Simulation summary

Compound; Symmetry; Theory; Calculated band gap Eg [eV]
TiGe; Immm; TASK; 0.00